Compound	Space group	Case	Functional	Remark	Result
Rb5H4Cl	Immm	-	hybrid DFT (HSE06)	-	formation energy from the elements -0.55 eV/atom
ordered Cd0.5Hg0.25Zn0.25S	R3m	-	DFT (PBEsol)	-	elastic-constant Debye temperature T_D 219.5 K
Ag2CdSnSe2Te2	Fmm2	-	PBE0	-	mean atomic volume 31.0 Å^3/atom
Y2C	P63/mmc	-	WC	doubtful: it includes the strain energy of another functional's geometry	total energy with respect to the R-3m structure 35.89 meV per atom
Sc3CoPt2	P4/mmm	-	PET-OMat-S (machine-learned potential)	-	mean atomic volume 17.2 Å^3/atom
ordered Si0.5Sn0.5	Cm	at 3 GPa	HSEsol	doubtful	theoretical band gap E_g 0.23 eV
ordered MgSn0.25Ge0.75N2	P1	-	DFT (r2SCAN)	-	formation energy from the elements -0.66 eV/atom
Ca3HfZr2Bi6	C2/m	-	DFT (r2SCAN)	-	mean atomic volume 29.9 Å^3/atom
ordered CoSi0.5Ge1.5	Pn-3m	-	LAK	-	theoretical band gap E_g 0.00 eV
MgYCo4	F-43m	-	BEEF-vdW	-	mean atomic volume 14.6 Å^3/atom
GaAl4N2P3	I-4m2	-	HISS+SOC	-	theoretical band gap E_g 0.96 eV
CoIn2Cu	P4/mmm	-	HSE12s	not the ground state; doubtful: it relaxed to a cell whose proportions differ from the given one's by over 8%	wavenumber of the lowest-lying optical phonon at the Brillouin zone centre (negative if imaginary) 58.85 cm⁻¹